Simulation summary

tetragonal strontium titanate [I4/mcm, tetragonal], Os_Ti defect, charge +1, spin 3/2, about C1 symmetry, nucleus: Ti with 6 O at 1.87 to 2.04 Å, 3.93 Å from the atom with the most spin, mean of 3 alike by DD-PBE0 on HSE06 geometries (remark: not checked against measurements; some of the distortion may be the host's own) -> nuclear quadrupole coupling constant C_Q of ⁴⁷Ti 9.33 MHz